Calculated properties

Compound & Method & Remark & Activation barrier relative to the adsorbed reactant [eV] \\
\hline
SiH$_{3}$SiH$_{2}$SiH$_{2}$(ads) → SiH$_{2}$SiH$_{2}$(ads) + SiH$_{3}$(ads) on mixed-terminated (Ni/Si) NiSi(111) & optB88-vdW//rev-vdW-DF2 & the same calculation in rev-vdW-DF2 missed its lab check & 0.68 \\
Al(CH$_{3}$)Br(ads) → AlBr(ads) + CH$_{3}$(ads) on mixed-terminated (Al/Sc) Al$_{3}$Sc(111) & RPBE//rev-vdW-DF2 & - & 1.20 \\